When an In atom (with a share of the trapped electrons; neighbours O at 2.14, 2.20, 2.30 and 2.36 Å; nearest metal In at 2.93 Å; 2.85 Å from the defect) at interstitial H (charge -1; as a hydroxyl; nearest metals Ga at 2.5 Å, In at 2.7 Å, In at 2.9 Å, In at 2.9 Å and Zn at 3.0 Å) in amorphous InGaZnO$_4$ is calculated with LAK on r²SCAN geometries (remark: such values missed their lab check, which had only other elements; a learned potential made the glass; it may ionize in a larger cell; metals trap two of the electrons, and in HSE06 such forms are almost never as stable as charge +1; includes a lasting rearrangement of the glass), the ¹¹⁵In quadrupolar coupling constant C_Q is 159 MHz and the asymmetry η$_Q$ of the quadrupole coupling tensor is 0.68.
When a Zn atom (neighbours O at 1.92, 1.96, 1.97 and 2.10 Å; nearest metal Ga at 2.89 Å; 4.57 Å from the defect) at an O vacancy (charge +1; the missing O was bonded to 1 In and 2 Ga; nearest metals Ga at 1.7 Å, In at 2.7 Å, Ga at 2.9 Å, Ga at 3.0 Å and Zn at 3.1 Å) in amorphous mixed oxide of indium, gallium and zinc in the atomic proportions 1:2:1 is calculated with r²SCAN (remark: not checked against measurements; a learned potential made the glass; the isotropic part lacks core polarization; this form is never the stable one in HSE06), the ⁶⁷Zn Fermi contact coupling constant is 11.2 MHz, the ⁶⁷Zn hyperfine coupling A$_{xx}$ (smallest-magnitude principal value) is 10.3 MHz, the principal value of A(⁶⁷Zn) with the second-largest magnitude is 10.7 MHz and the ⁶⁷Zn hyperfine coupling A$_{zz}$ (largest-magnitude principal value) is 12.5 MHz.
We ran HSE06-D3(BJ)//r²SCAN+rVV10 on the reaction O-[C3H9Si]* + MoF6 → O-MoF5* + [C3H9Si]F at a full inhibitor layer of (dimethylamino)trimethylsilane (bound by SiMe3(NMe2) + H* → SiC3H9* + C2H7N; 2.7 per nm²) on amorphous Al2O3 with 7.2 OH per nm² (1.11 nm² cell) (remark: not checked against measurements; one patch of a glass that a learned potential made; the slab has a lower form) and found that its energy of the transition state with respect to the separated reactants is 0.72 eV, its activation energy from the adsorbed state is 1.22 eV, its reaction energy from the separated reactants to the adsorbed products is -1.21 eV and its overall energy change of reaction from isolated reactants to isolated products is -1.25 eV.
When the elementary step SiHCl$_3$* + * → SiCl$_3$* + H* on C54-TiSi$_2$(111) with Si termination is calculated with harmonic transition-state theory on RPBE//rev-vdW-DF2 (remark: an earlier saddle may be higher; only an estimate, as no saddle converged), the log10 of the reverse rate coefficient in s⁻¹ per surface site at 300 °C, for unit coverages of the reacting species is 7.7 and the log10 of the reactive sticking coefficient at 300 °C is -8.2.